First-principles data

monoclinic Al4Te2Se3 (No. 12) by r2SCAN+rVV10 => mass per unit volume 4.93 g/cm³, energy above the convex hull of competing phases 205 meV/atom, E_coh per atom 3.68 eV/atom, N(EF) 0.23 per eV per atom
orthorhombic gallium ferrite by r2SCAN+U => mass per unit volume 5.51 g/cm³, energy above the convex hull of competing phases 10 meV/atom [expt.: density 5.53 g/cm³ (orthorhombic, single crystal, X-ray density, Ga(2-x)Fe(x)O3 with x near 1, X-ray diffraction)]
α-gadolinium molybdate by DFT-r2SCAN => mass per unit volume 5.64 g/cm³, energy above the convex hull of competing phases -20 meV/atom, E_coh per atom 6.17 eV/atom [expt.: Gd2Mo3O12 (phase not stated): density 4.6 g/cm³]
orthorhombic Zn2SrO3 (No. 31) by DFT-r2SCAN => mass per unit volume 5.35 g/cm³, energy above the convex hull of competing phases 77 meV/atom, E_coh per atom 4.23 eV/atom
Sb2S (P-3m1) by rev-vdW-DF2 => mass per unit volume 5.59 g/cm³, energy above the convex hull of competing phases 45 meV/atom, N(EF) 0.05 per eV per atom
FeCo6 (R-3) by DFT-r2SCAN => mass per unit volume 8.88 g/cm³, energy above the convex hull of competing phases 59 meV/atom, E_coh per atom 4.72 eV/atom, N(EF) 0.73 per eV per atom
Zr5Co4Ni (P4/mmm) by DFT-r2SCAN => mass per unit volume 7.56 g/cm³, energy above the convex hull of competing phases 32 meV/atom, E_coh per atom 5.51 eV/atom, N(EF) 0.73 per eV per atom
hexagonal bismuth phosphate (No. 152) by r2SCAN+rVV10 => mass per unit volume 5.59 g/cm³, energy above the convex hull of competing phases 35 meV/atom, E_coh per atom 5.03 eV/atom [expt.: density 5.534 g/cm³ (ximengite, X-ray)]
Ti3C2As (P63/mmc) by DFT-r2SCAN => mass per unit volume 5.51 g/cm³, energy above the convex hull of competing phases -6 meV/atom, E_coh per atom 6.36 eV/atom, N(EF) 0.57 per eV per atom
rhombohedral IrCaF6 (No. 148) by DFT-r2SCAN => mass per unit volume 4.81 g/cm³, energy above the convex hull of competing phases -63 meV/atom, E_coh per atom 4.43 eV/atom
CdZnTe2 (I-42d) by DFT-r2SCAN => mass per unit volume 5.67 g/cm³, energy above the convex hull of competing phases 5 meV/atom, E_coh per atom 2.33 eV/atom
tetragonal AgYSb2 (No. 129) by optB86b-vdW => mass per unit volume 7.58 g/cm³, energy above the convex hull of competing phases -39 meV/atom, N(EF) 0.33 per eV per atom
hexagonal Cu6Ba2P3 (No. 187) by r2SCAN+rVV10 => mass per unit volume 6.32 g/cm³, energy above the convex hull of competing phases 76 meV/atom, E_coh per atom 4.11 eV/atom, N(EF) 0.25 per eV per atom
monoclinic Ir2Co5 (No. 12) by DFT-r2SCAN => mass per unit volume 13.25 g/cm³, energy above the convex hull of competing phases 36 meV/atom, E_coh per atom 5.38 eV/atom, N(EF) 0.76 per eV per atom
tetragonal TaSmNaKO5 (No. 129) by DFT-r2SCAN => mass per unit volume 5.90 g/cm³, energy above the convex hull of competing phases -9 meV/atom
La2SnTe (I41/amd) by DFT-r2SCAN => mass per unit volume 6.16 g/cm³, energy above the convex hull of competing phases -3 meV/atom, E_coh per atom 4.78 eV/atom, N(EF) 0.16 per eV per atom
monoclinic InMnCuSe3 (No. 8) by r2SCAN+rVV10 => mass per unit volume 5.35 g/cm³, energy above the convex hull of competing phases 24 meV/atom, E_coh per atom 3.70 eV/atom
cryolite-type TiNa3F6 by r2SCAN+U => mass per unit volume 3.04 g/cm³, energy above the convex hull of competing phases -18 meV/atom
tetragonal LaSr4Te5 (No. 87) by r2SCAN+rVV10 => mass per unit volume 5.20 g/cm³, energy above the convex hull of competing phases 32 meV/atom, E_coh per atom 4.42 eV/atom, N(EF) 0.32 per eV per atom
orthorhombic GaNiV2 (No. 71) by DFT-r2SCAN => mass per unit volume 7.46 g/cm³, energy above the convex hull of competing phases 1 meV/atom, E_coh per atom 4.51 eV/atom, N(EF) 0.67 per eV per atom
β-tungsten monoboride by optB86b-vdW => mass per unit volume 15.52 g/cm³, energy above the convex hull of competing phases 13 meV/atom, N(EF) 0.40 per eV per atom [expt.: density 15.73 g/cm³ (orthorhombic high-temperature form)]
cubic magnesium oxide (MgO) (No. 221) by DFT-r2SCAN => mass per unit volume 3.71 g/cm³, energy above the convex hull of competing phases 810 meV/atom, E_coh per atom 4.44 eV/atom [expt.: MgO (Fm-3m): cohesive energy 5.14 eV per atom; MgO (periclase, Fm-3m): density 3.58 g/cm³ (298 K)]
orthorhombic HfSc (No. 51) by DFT-r2SCAN => mass per unit volume 8.03 g/cm³, energy above the convex hull of competing phases 53 meV/atom, E_coh per atom 5.17 eV/atom, N(EF) 1.28 per eV per atom
TiTaSbO6 (P-1) by DFT-r2SCAN => mass per unit volume 6.71 g/cm³, energy above the convex hull of competing phases 8 meV/atom, E_coh per atom 6.30 eV/atom
tetragonal SnCdCs2Te4 (No. 121) by DFT-r2SCAN => mass per unit volume 5.15 g/cm³, energy above the convex hull of competing phases -15 meV/atom, E_coh per atom 2.67 eV/atom
rhombohedral AlCdSbSe (No. 160) by r2SCAN+rVV10 => mass per unit volume 4.93 g/cm³, energy above the convex hull of competing phases -15 meV/atom, E_coh per atom 3.16 eV/atom
ZrMo2O8 (C2/c) by r2SCAN+rVV10 => mass per unit volume 4.82 g/cm³, energy above the convex hull of competing phases -6 meV/atom, E_coh per atom 6.27 eV/atom [expt.: density 4.771 g/cm³ (monoclinic, powder, X-ray density, X-ray diffraction)]
tetragonal Cd3Mg2Se5 (No. 119) by DFT-r2SCAN => mass per unit volume 4.67 g/cm³, energy above the convex hull of competing phases 4 meV/atom, E_coh per atom 2.97 eV/atom
rhombohedral Bi2Sb2Se3 (No. 166) by r2SCAN+D4 => mass per unit volume 7.08 g/cm³, energy above the convex hull of competing phases 9 meV/atom, N(EF) 0.02 per eV per atom
cubic FeCu4LiO8 (No. 216) by r2SCAN+U => mass per unit volume 5.31 g/cm³, energy above the convex hull of competing phases 58 meV/atom
orthorhombic In2PdSr (No. 63) by DFT-r2SCAN => mass per unit volume 7.11 g/cm³, energy above the convex hull of competing phases -28 meV/atom, E_coh per atom 3.37 eV/atom, N(EF) 0.40 per eV per atom
rhombohedral aluminum monoselenide (AlSe) (No. 160) by r2SCAN+rVV10 => mass per unit volume 3.52 g/cm³, energy above the convex hull of competing phases 11 meV/atom, E_coh per atom 4.04 eV/atom